Calculated properties

clean ruthenium (0001) surface, reaction [C2H5O]* + Hf(NMe2)4 → NMe2* + [C2H5O]Hf(NMe2)3 (Hf(NMe2)4 = tetrakis(dimethylamido)hafnium) at a full inhibitor layer of ethanol (bound by EtOH → C2H5O* + ½ H2; 5.7 per nm²), 1.57 nm² surface unit cell; r2SCAN+rVV10 (remark: not checked against measurements; from a constrained structure, not a true saddle; the top may be a constrained point on the way into the layer); transition-state energy referenced to the reactants at infinite separation: 1.22 eV
hydrogenated amorphous silicon carbonitride (a-SiCN:H, 21 at.% H, Si₄₆N₃₂C₂₆H₂₈ cell), reaction Si-N + NH3 → Si-NH2 + H-N of one molecule with one Si-N bond, lowest identified by screening such bonds; r2SCAN on r2SCAN+rVV10 geometries (remark: barely checked against measurements; the glass is a bond-switching model; this glass's gap and easiest reactions may be those of defects; probably about 0.2 eV too low, to judge by coupled cluster on molecules; the molecule may have easier ways to react); energy of the transition state with respect to the separated reactants (free molecule and glass): 0.21 eV
clean molybdenum (110) surface, reaction [C2H5O]* + Ru(EtCp)2 → EtCp* + [C2H5O]Ru(EtCp) (Ru(EtCp)2 = bis(ethylcyclopentadienyl)ruthenium) at a full inhibitor layer of ethanol (bound by EtOH → C2H5O* + ½ H2; 5.9 per nm²), 1.54 nm² surface unit cell; r2SCAN+rVV10 (remark: not checked against measurements; a structure isn't fully relaxed; an inhibitor lifts off the surface, over an unknown barrier; from a constrained structure, not a true saddle); transition-state energy referenced to the reactants at infinite separation: 4.86 eV; activation barrier from the adsorbed state: 5.55 eV
bare W(110), reaction MoO2Cl2 → MoO2Cl* + Cl* at a full inhibitor layer of acetic acid (bound by AcOH → C2H3O2* + ½ H2; 7.4 per nm²), 1.48 nm² cell; rev-vdW-DF2//r2SCAN+rVV10 (remark: not checked against measurements; from a constrained structure, not a true saddle; the inhibitors move aside, over an unknown barrier); transition-state energy referenced to the reactants at infinite separation: 1.06 eV
amorphous SiO2, reaction Si-O + HBr → Si-Br + H-O of one molecule with one Si-O bond, at one 1.62 Å bond picked as typical, with the attacked Si bonded to 4 O, and the leaving O to 2 Si at an angle of 128° to the bond; PBE0-D3(BJ) on r2SCAN+rVV10 geometries (remark: barely checked against measurements; a learned potential made the glass; probably about 0.2 eV too low, to judge by coupled cluster on molecules); energy of the transition state with respect to the separated reactants (free molecule and glass): 1.60 eV; ETS − E(lowest state of the molecule beside the bond): 0.94 eV
Cu₂O(100) with bridging OH at an areal density of 5.6/nm², standing in for copper's native oxide, reaction C4H9S* + H2 → BuSH + H* at a full inhibitor layer of butanethiol (bound by BuSH + OH* → C4H9S* + H2O; 5.6 per nm²), 1.43 nm² surface unit cell; optB88-vdW//r2SCAN+rVV10 (remark: r2SCAN+rVV10 missed its lab check on layers' densities and losses; a higher saddle may lie on the way); transition-state energy referenced to the reactants at infinite separation: 1.80 eV; largest barrier from a minimum on the path itself: 1.29 eV
amorphous HfO₂ surface with an OH density of 6.7 nm⁻², reaction O-H* + Hf(NMe2)4 → O-Hf(NMe2)3* + HNMe2 (Hf(NMe2)4 = tetrakis(dimethylamido)hafnium) at a full inhibitor layer of trimethoxy(propyl)silane (bound by Si(nPr)(OMe)3 + H* → SiC5H13O2* + CH4O; 2.5 per nm²), 1.19 nm² surface unit cell; HSE06-D3(BJ)//r2SCAN+rVV10 (remark: not checked against measurements; an unconfirmed saddle; one patch of a glass that a learned potential made); transition-state energy referenced to the reactants at infinite separation: 2.03 eV; activation barrier from the adsorbed state: 2.73 eV; increase in TS energy caused by the inhibitor, relative to the uninhibited surface, each at its best site: 4.09 eV
borosilicate glass with a 4:15 molar ratio of boron to silicon (model composition Si₃₀B₈O₇₂), reaction Si-O + HF → Si-F + H-O of one molecule with one Si-O bond, one bond selected for low ETS, r = 1.62 Å, CN(attacked Si) = 4 O, CN(leaving O) = 2 Si, θ(Si–O–Si) = 130°; rev-vdW-DF2 on r2SCAN+rVV10 geometries (remark: barely checked against measurements; the glass is a bond-switching model; probably about 0.2 eV too low, to judge by coupled cluster on molecules; the attacked bond doesn't fully break); energy of the transition state with respect to the separated reactants (free molecule and glass): 0.65 eV; ETS − E(lowest state of the molecule beside the bond): 1.04 eV
amorphous hydrogenated silicon nitride (SiN:H) with 20 atomic percent hydrogen (simulation cell Si₄₄N₆₂H₂₆), reaction Si-H + HBr → Si-Br + H2 of one molecule with one Si-H bond, single site chosen for low TS energy, bond length: 1.48 Å, attacked Si coordination: H 1.48 Å, N 1.72 Å, N 1.73 Å, N 1.75 Å, leaving H coordination: 1 Si; r2SCAN on r2SCAN+rVV10 geometries (remark: barely checked against measurements; the glass is a bond-switching model; probably about 0.2 eV too low, to judge by coupled cluster on molecules); energy of the transition state with respect to the separated reactants (free molecule and glass): 1.14 eV; ETS − E(lowest state of the molecule beside the bond): 1.52 eV
amorphous Al2O3 with 7.2 OH per nm², reaction [C2H2N3]H* + MoCl5 → [C2H2N3]MoCl4* + HCl at a full inhibitor layer of 1,2,4-triazole (bound by triazole + OH* → C2H2N3* + H2O; 2.7 per nm²), 1.11 nm² cell; r2SCAN+rVV10 (remark: not checked against measurements; one patch of a glass that a learned potential made; the slab has a lower form); transition-state energy referenced to the reactants at infinite separation: 1.20 eV; activation barrier from the adsorbed state: 2.90 eV; net reaction energy with reactants and products at infinite separation: 0.91 eV
amorphous hydrogenated silicon carbide (a-SiC:H) containing 42 at.% hydrogen (Si₄₀C₄₄H₆₀ model), reaction Si-CH3 + HF → Si-F + CH4 of one molecule with one Si-CH3 bond, single 1.85 Å bond chosen for low ETS, 4 C around the attacked Si, 3 H and 1 Si around the leaving C, whose other bonds make 105°, 111° and 116° with this one; PBE0-D3(BJ) on r2SCAN+rVV10 geometries (remark: barely checked against measurements; the glass is a bond-switching model; probably about 0.2 eV too low, to judge by coupled cluster on molecules); energy of the transition state with respect to the separated reactants (free molecule and glass): 1.26 eV; ETS − E(lowest state of the molecule beside the bond): 1.64 eV
amorphous TiO₂ surface with an OH density of 4.1 nm⁻², reaction O-[C5H13O2Si]* + MoO2Cl2 → O-MoOCl2(O[C5H13O2Si])* at a full inhibitor layer of trimethoxy(propyl)silane (bound by Si(nPr)(OMe)3 + H* → SiC5H13O2* + CH4O; 2.0 per nm²), 1.46 nm² surface unit cell; r2SCAN+rVV10 (remark: not checked against measurements; an unconfirmed saddle; one patch of a glass that a learned potential made); transition-state energy referenced to the reactants at infinite separation: 0.54 eV; activation barrier from the adsorbed state: 1.87 eV
amorphous Si₃N₄ surface with 4.3 NH₂ nm⁻² and 4.3 NH nm⁻², reaction [C2H3O2]* + Hf(OiPr)4 → OiPr* + [C2H3O2]Hf(OiPr)3 (Hf(OiPr)4 = tetraisopropoxohafnium) at a full inhibitor layer of acetic acid (bound by AcOH + NH2* → C2H3O2* + NH3; 4.3 per nm²), less one molecule per cell,, 1.16 nm² surface unit cell; HSE06-D3(BJ)//r2SCAN+rVV10 (remark: not checked against measurements; from a constrained structure, not a true saddle; its edge-sharing tetrahedra may be unusually reactive; one patch of a glass that a learned potential made; the slab has a lower form); transition-state energy referenced to the reactants at infinite separation: 0.84 eV
OH-terminated wz-CoO(0001), 5.7 bridge-bonded OH per nm², a model for cobalt's native oxide, reaction MoCl5 → MoCl4* + Cl* at a full inhibitor layer of acetylacetone (enol) (bound by Hacac + OH* → C5H7O2* + H2O; 2.8 per nm²), 1.40 nm² surface unit cell; r2SCAN+rVV10 (remark: not checked against measurements; a higher saddle may lie on the way; from a constrained structure, not a true saddle; its electronic state is in doubt); transition-state energy referenced to the reactants at infinite separation: -2.80 eV; activation barrier from the adsorbed state: 0.60 eV; increase in TS energy caused by the inhibitor, relative to the uninhibited surface, each at its best site: 1.28 eV
bare TiN(100) slab, reaction Mo(cht)(CO)3 → Mo(cht)(CO)2* + CO* (Mo(cht)(CO)3 = tricarbonyl(cycloheptatriene)molybdenum) at a full inhibitor layer of acetic acid (bound by AcOH → C2H3O2* + ½ H2; 5.6 per nm²), less one molecule per cell,, 1.78 nm² surface unit cell; optB88-vdW//r2SCAN+rVV10 (remark: not checked against measurements; a higher saddle may lie on the way; from a constrained structure, not a true saddle; its electronic state is in doubt); transition-state energy referenced to the reactants at infinite separation: -0.25 eV; activation barrier from the adsorbed state: 1.00 eV; increase in TS energy caused by the inhibitor, relative to the uninhibited surface, each at its best site: 0.59 eV
amorphous SiOC (9 at.% C, no H, modeled as Si₄₂C₁₀O₆₄), reaction Si-C + H2 → Si-H + H-C of one molecule with one Si-C bond, attack at Si with 3 O and 1 C nearest neighbors, breaking a typical 1.89 Å bond to C, which has 4 Si neighbors and bond angles of 107°, 114° and 117° with that bond; r2SCAN+rVV10 (remark: barely checked against measurements; the glass is a bond-switching model; other bonds change too; probably about 0.2 eV too low, to judge by coupled cluster on molecules); energy of the transition state with respect to the separated reactants (free molecule and glass): 3.11 eV; ETS − E(lowest state of the molecule beside the bond): 3.24 eV
clean C54-TiSi₂(001) surface, reaction MoCl5 → MoCl4* + Cl* at a full inhibitor layer of aniline (bound by aniline → C6H6N* + H*; 4.5 per nm²), 1.57 nm² surface unit cell; optB88-vdW//r2SCAN+rVV10 (remark: not checked against measurements; from a constrained structure, not a true saddle; its electronic state is in doubt; other bonds change too; the inhibitors move aside, over an unknown barrier; the slab has a lower form; the top may be a constrained point on the way into the layer); transition-state energy referenced to the reactants at infinite separation: 1.60 eV; increase in TS energy caused by the inhibitor, relative to the uninhibited surface, each at its best site: 8.40 eV
SiOCN glass (H atomic fraction 11%, model stoichiometry Si₄₀O₄₀N₁₈C₁₀H₁₄), reaction Si-C + H2O → Si-OH + H-C of one molecule with one Si-C bond, one representative bond, r = 1.86 Å, attacked atom Si (neighbors O ×2, N ×1, C ×1), leaving atom C (neighbors H ×2, Si ×2, angles to the bond 109°/110°/112°); rev-vdW-DF2 on r2SCAN+rVV10 geometries (remark: barely checked against measurements; the glass is a bond-switching model; probably about 0.2 eV too low, to judge by coupled cluster on molecules); energy of the transition state with respect to the separated reactants (free molecule and glass): 1.61 eV; ETS − E(lowest state of the molecule beside the bond): 2.34 eV
OSG (SiCOH) with a Si-CH₂-Si to Si-O-Si ratio of 1:3 (Si₃₂C₁₆O₄₈H₃₂ cell), reaction Si-C + NH3 → Si-NH2 + H-C of one molecule with one Si-C bond, single site chosen for a low-energy product: bond length 1.84 Å, Si under attack with 3 O and 1 C neighbors, departing C with 2 H and 2 Si neighbors and angles to the bond of 106°, 111° and 117°; r2SCAN+rVV10 (remark: barely checked against measurements; the glass is a bond-switching model; probably about 0.2 eV too low, to judge by coupled cluster on molecules); energy of the transition state with respect to the separated reactants (free molecule and glass): 1.90 eV; ETS − E(lowest state of the molecule beside the bond): 2.35 eV
amorphous Ta₂O₅ surface with an OH density of 4.7 nm⁻², reaction O-H* + MoO2Cl2 → O-MoOCl2(OH)* at a full inhibitor layer of acetic acid (bound by AcOH + OH* → C2H3O2* + H2O; 3.9 per nm²), less one molecule per cell,, 1.27 nm² surface unit cell; rev-vdW-DF2//r2SCAN+rVV10 (remark: not checked against measurements; from a constrained structure, not a true saddle; one patch of a glass that a learned potential made; the slab has a lower form); transition-state energy referenced to the reactants at infinite separation: 0.05 eV; activation barrier from the adsorbed state: 1.51 eV; increase in TS energy caused by the inhibitor, relative to the uninhibited surface, each at its best site: 1.47 eV
borophosphosilicate glass with three B and two P to 14 Si (modelled as Si28B6P4O75), reaction P-O + H2O → P-OH + H-O of one molecule with one P-O bond, mean over 3 typical bonds; r2SCAN+rVV10 (remark: barely checked against measurements; the glass is a bond-switching model; probably about 0.2 eV too low, to judge by coupled cluster on molecules; the H passes by way of another atom; at some sites a higher saddle may lie on the way); energy of the transition state with respect to the separated reactants (free molecule and glass): 1.15 eV
clean copper (111) surface, reaction [C11H19O2]* + HfCp(NMe2)3 → NMe2* + [C11H19O2]Hf(C5H5)(NMe2)2* (HfCp(NMe2)3 = (cyclopentadienyl)tris(dimethylamido)hafnium) at a full inhibitor layer of 2,2,6,6-tetramethyl-3,5-heptanedione (enol) (bound by Hthd → C11H19O2* + ½ H2; 1.3 per nm²), 1.48 nm² surface unit cell; optB88-vdW//r2SCAN+rVV10 (remark: not checked against measurements; from a constrained structure, not a true saddle; the top may be a constrained point on the way into the layer); transition-state energy referenced to the reactants at infinite separation: 0.43 eV; activation barrier from the adsorbed state: 1.67 eV
non-crystalline Na₂Si₂O₅, reaction Na-O + H2O → Na-OH + H-O of one molecule with one Na-O bond, at one typical 2.23 Å bond of the attacked NaO5 unit, leaving-group O attached to 1 Si and 3 Na, its other bonds at 97°, 97° and 134° to this one; rev-vdW-DF2 on r2SCAN+rVV10 geometries (remark: barely checked against measurements; a learned potential made the glass; other bonds change too; probably about 0.2 eV too low, to judge by coupled cluster on molecules; the search is unsure in glasses with a metal; the attacked bond doesn't fully break); energy of the transition state with respect to the separated reactants (free molecule and glass): 0.82 eV
hydroxylated m-ZrO₂(1̄11) with 4.5 bridging OH/nm², reaction [C6H6N]* + Hf(NMe2)4 → NMe2* + [C6H6N]Hf(NMe2)3* (Hf(NMe2)4 = tetrakis(dimethylamido)hafnium) at a full inhibitor layer of aniline (bound by aniline + OH* → C6H6N* + H2O; 2.3 per nm²), 1.33 nm² surface unit cell; HSE06-D3(BJ)//r2SCAN+rVV10 (remark: not checked against measurements; from a constrained structure, not a true saddle; the top may be a constrained point on the way into the layer); transition-state energy referenced to the reactants at infinite separation: -0.61 eV